Computed values

Task: estimate the LDA result for wurtzite-type GaN with gadolinium substituted on 8.33% of the cation sites ((0001) film at 0% biaxial strain, one quasi-random Ga44Gd4N48 cell, single domain) (remark: not checked against measurements).
Answer: piezoelectric constant e33 1.09 C/m², piezoelectric constant e31 -0.52 C/m², piezoelectric constant e15 -0.33 C/m² and piezoelectric constant e31,f of a clamped film -0.89 C/m²

Q: What does BEEF-vdW + harmonic transition-state theory on rescaled rev-vdW-DF2 geometries and vibrations give for N outdiffusion at Ir(211) (stepped surface) (1.4 N atoms/nm², from its most stable site 2.15 to 4.3 Å deep to that up to 2.15 Å deep)?
A: The log10 of the rate constant in s⁻¹ (200 °C) is -3.8, the log10 of the rate constant in s⁻¹ (300 °C) is -0.8 and the log10 of the rate constant in s⁻¹ (400 °C) is 1.3.

Q: What does r2SCAN give for a pair of substitutional chlorine atoms on the Cu sublattice of copper (Cu) (space group Fm-3m) (108-site supercell, 4.85 Å apart, on lattice sites 4.37 Å apart, sharing 2 host neighbours) (remark: this method missed its lab check on indium's pairs in Cu and Ag; the interaction reaches far, so further shells and periodic images may matter)?
A: The binding energy (positive if they attract) is -0.079 eV.

Task: estimate the PBE0-D3(BJ)/SMD//B3LYP-D4 result for HF attack on a Ge(GeH3)(SiH3)(OH)-SiH3 cluster representing SiGe with Ge–Si bond rupture in aqueous medium (3 further explicit waters, etchant at 1 mol/L, an alternative to the lowest path found, direct path with no adduct) (remark: this method missed its lab check; ωB97M-V's barriers for Ge and SiGe are far above those from measured etch rates).
Answer: Gibbs energy barrier at 25 °C (largest rise from the reactants or any minimum reached first) 157.7 kJ/mol

Task: estimate the ωB97M-V//ωB97X-D3(BJ) result for gaseous Zr(OH)2 (name: dihydroxozirconium) (remark: a ground state's spin is unsure; not a one-electron transition, so may not be a spectrum's first strong band).
Answer: change in the cation's energy on relaxing from the neutral's geometry -0.28 eV

Task: estimate the HSE06 ΔSCF on r2SCAN geometries result for Hf incorporated on the Si sublattice paired with B incorporated on the Si sublattice in α-quartz silicon(IV) oxide (space group P3221) (charge -1, atom: Hf with 4 O at 1.89 to 1.95 Å, part of the defect) (remark: such values missed their lab check, which had only other elements; the frozen core may make Hf's shifts 10 to 20% too large).
Answer: core-level Hf 4f binding-energy shift (relative to Hf on Si's site at charge 0) -1.17 eV

Task: estimate the r2SCAN + Boltzmann transport (3- and 4-phonon and isotope scattering) result for elemental silicon (Si) (remark: only informally compared with measurements).
Answer: lattice thermal conductivity at 300 K (free paths limited by boundaries to 20 nm) 17.9 W/(m K), lattice thermal conductivity at 300 K (free paths limited by boundaries to 100 nm) 46.1 W/(m K) and lattice thermal conductivity at 300 K (free paths limited by boundaries to 1000 nm) 94.9 W/(m K)

Task: estimate the PBEsol result for a freestanding 0.99 nm thick membrane with (0001) surface orientation, made of cobalt metal (Co) (space group P63/mmc) (5 atomic layers) (remark: this method missed its lab check on elements' work functions).
Answer: work function 5.09 eV

Q: What does LAK + Boltzmann transport with a constant mean free path give for YPd2Si (space group Pnma) (r2SCAN structure, axes c < b < a) (remark: the same calculation in r2SCAN missed its lab check; so anisotropic that a polycrystal's value can lie far from the mean)?
A: The ordinary weak-field Hall coefficient at 295 K (negative if electron-like) (field along a) is -3.33 ×10⁻¹⁰ m³/C, the ordinary weak-field Hall coefficient at 295 K (negative if electron-like) (field along b) is 4.17 ×10⁻¹⁰ m³/C, the ordinary weak-field Hall coefficient at 295 K (negative if electron-like) (field along c) is -6.50 ×10⁻¹⁰ m³/C and the ordinary weak-field Hall coefficient at 295 K (negative if electron-like) (averaged over directions) is -1.89 ×10⁻¹⁰ m³/C.

Q: What does PBEsol give for magnesium- and silicon-codoped wurtzite GaN, with 16.7% and 16.7% of cation sites occupied, respectively ((0001) film at -2% biaxial strain, one quasi-random Ga32Mg8Si8N48 cell, single domain) (remark: not checked against measurements)?
A: The piezoelectric constant e33 is 0.63 C/m², the piezoelectric constant e31 is -0.63 C/m², the piezoelectric constant e15 is -0.43 C/m² and the piezoelectric constant e31,f of a clamped film is -0.80 C/m².

Q: What does PBE0-D3(BJ)//ωB97X-D3(BJ) give for dissociative ionization of gaseous IrCl by electron impact to give Ir + Cl⁺ + 2 e⁻ (remark: not checked against measurements)?
A: The thermochemical threshold energy at 0 K is 16.46 eV.

Task: estimate the LAK on r2SCAN geometries result for an In atom (neighbours O at 2.06, 2.09, 2.12, 2.19 and 2.32 Å; nearest metal In at 3.06 Å; 2.27 Å from the defect) at an O vacancy (charge +2; the missing O was bonded to 3 In; nearest metals In at 2.3 Å, In at 2.6 Å, In at 2.6 Å, Zn at 2.9 Å and In at 2.9 Å) in amorphous In-Ga-Zn oxide (In:Ga:Zn = 5:1:3) (remark: such values missed their lab check, which had only other elements; a learned potential made the glass).
Answer: quadrupole coupling C_Q of ¹¹⁵In -213 MHz and field-gradient asymmetry η 0.40

Task: estimate the PBEsol result for Nb on Ti's site in rock-salt TiN (space group Fm-3m) (remark: not checked against measurements).
Answer: isotropic principal value of the elastic dipole (positive if it expands the crystal) 5.1 eV

Task: estimate the detailed balance with unit sticking on optB88-vdW//rev-vdW-DF2 result for Al(N(CH3)2)2Cp adsorbed on Al-terminated Al3Ti(110) (remark: the same calculation in rev-vdW-DF2 missed its lab check on binding energies).
Answer: log10 of the desorption rate constant in s⁻¹ (200 °C) -7.2, log10 of the desorption rate constant in s⁻¹ (300 °C) -2.3 and log10 of the desorption rate constant in s⁻¹ (400 °C) 1.1

Q: What does harmonic transition-state theory on optB88-vdW//rev-vdW-DF2 give for the reaction CH3NH* → CH3N* + H* on Si-terminated CoSi2(111) (remark: the same calculation in rev-vdW-DF2 missed its lab check on barriers)?
A: The log10 of the forward rate constant in s⁻¹ (200 °C) is -0.5, the log10 of the forward rate constant in s⁻¹ (300 °C) is 2.0, the log10 of the forward rate constant in s⁻¹ (400 °C) is 3.7 and the log10 of the backward rate constant in s⁻¹ (300 °C, per site at unit coverages) is 6.3.

Task: estimate the HSE06 result for Mn on Hf's site in monoclinic HfO2 (space group P21/c) (net spin 3 μB at charge 0 and 4 μB at charge -1).
Answer: mass-weighted displacement ΔQ between the charge states (0/-1) 2.55 amu^½ Å and largest displacement of an atom between the charge states (0/-1) 0.24 Å

Q: What does r2SCAN+rVV10 on rev-vdW-DF2 geometries give for an ordered monolayer of the phosphonic acid C12H11O3P (R-PO(OH)2 → RPO3H* + ½ H2, R = biphenyl-4-yl) on bare Ru(0001) (remark: this kind of calculation missed its lab check)?
A: The packing density with the lowest energy per molecule (out of 3.17, 3.97 and 4.54) is 3.97 molecules/nm².

Q: What does r2SCAN+rVV10 give for the etch step (*Ge)2(*SiH)GeH + HCl(g) → (*Ge)2GeHCl + *SiH2 (HCl breaking the Ge-Si dimer bond) on Si0.5Ge0.5(100)-(2×1), with one H on each dimer atom (1.22 nm² cell) (remark: this method missed its lab check on barriers; one random arrangement of the alloy)?
A: The activation barrier (from the adsorbed state) is 1.29 eV, the transition-state energy (relative to the separated reactants) is 1.14 eV, the reverse barrier is 1.85 eV and the overall barrier (largest rise from any state to a later one) is 1.29 eV.

Q: What does ωB97X-D3(BJ) give for the gas-phase reaction SiCl(CH3)3 + HCOOH → SiCl(CH3)2(OCHO) + CH4?
A: The reaction entropy at 298 K and 1 bar is -21.8 J/(mol K) and the zero-point contribution to the reaction enthalpy is -3.2 kJ/mol.

Task: estimate the HSE06 (relaxed in HSE06) result for nitrogen substituting for oxygen in amorphous indium zinc oxide with In:Zn = 2:1 (at an O site originally bonded to Zn at 1.98 Å, In at 2.12 Å, In at 2.12 Å, In at 2.59 Å) (remark: a learned potential made the glass; not checked against measurements, and a related check on crystals missed; the RPA puts such levels lower in energy; one site in one model).
Answer: transition level below conduction band (+1/-1) 0.55 eV

Q: What does PBEsol give for rutile tantalum(IV) oxide (r2SCAN structure) (remark: the lattice has imaginary phonons at 295 K in one or more functionals)?
A: The mean Fermi velocity is 5.84 ×10⁵ m/s.

Q: What does CCSD(T)//ωB97X-D3(BJ) give for the gas-phase dissociative electron attachment e⁻ + FeO2 → FeO + O⁻ (remark: not checked against measurements; some of this molecule's thresholds have a large triples correction; a ground state's spin is unsure)?
A: The thermochemical threshold energy at 0 K is 2.96 eV.

Q: What does r2SCAN give for the 11 O atoms (those within 4 Å of the defect) at interstitial H (charge -1; as H on metal; nearest metals Ga at 1.6 Å, Zn at 1.8 Å, Ga at 3.0 Å, Ga at 3.3 Å and Zn at 3.4 Å) in amorphous indium gallium zinc oxide with an atomic ratio of In:Ga:Zn = 1:3:2 (remark: not checked against measurements; a learned potential made the glass; usually not the lowest form at this charge; without the cell's charged background, about 0.2 eV higher per unit of positive charge)?
A: The mean initial-state O 1s binding-energy shift (relative to the same atoms without the defect) is -0.18 eV.

Q: What does rev-vdW-DF2 give for CH3CCCCH3 adsorbed on the (100) facet of RuAl with Al as the terminating layer?
A: The shortest bond from adsorbate C to surface Al is 2.06 Å and the longest C-C bond length within the adsorbate is 1.52 Å.